LAK ΔSCF on r2SCAN geometries run on amorphous InGaZnO4 (cooled at 270 K/ps), Ga atom (neighbours O at 1.79, 1.83, 1.85 and 1.99 Å; nearest metal Ga at 2.72 Å; 3.15 Å from the defect) at an O vacancy (charge +2; the missing O was bonded to 2 In and 1 Ga; nearest metals In at 2.6 Å, In at 2.6 Å, Zn at 2.8 Å, In at 2.9 Å and Ga at 3.1 Å) (remark: not checked against measurements; a learned potential made the glass; without the cell's charged background, about 0.2 eV higher per unit of positive charge) finished: Ga 2p XPS binding energy shift vs. the mean over Ga atoms in the defect-free film = 0.85 eV